{"compound": "Ta3CrSe8", "space_group": "P-6m2", "system": "neutral Se interstitial, 36-atom cell", "method": "rVV10", "remark": "not the ground state", "density of states within about 0.4 eV of the Fermi level [states/eV per atom]": 0.652, "spin polarisation near the Fermi level [%]": 9.77, "net spin moment of the cell [μB]": 6.327, "largest spin moment on one atom [μB]": 2.259}
{"compound": "ScCrO4", "space_group": "Cmcm", "system": "V substituting for Cr, 1 in 6", "method": "r2SCAN", "density of states within about 0.4 eV of the Fermi level [states/eV per atom]": 0.266, "spin polarisation near the Fermi level [%]": 99.94, "net spin moment of the cell [μB]": 5, "largest spin moment on one atom [μB]": 0.847}
{"compound": "BaSrAg2Zn2", "space_group": "P-3m1", "system": "neutral Zn-site vacancy (VZn), 24-atom supercell", "method": "TM", "density of states within about 0.4 eV of the Fermi level [states/eV per atom]": 0.669}
{"compound": "Ca3Sn", "space_group": "P6_3/m", "system": "neutral Ca self-interstitial (Ca_i), 24-atom supercell", "method": "MVS", "density of states within about 0.4 eV of the Fermi level [states/eV per atom]": 0.521}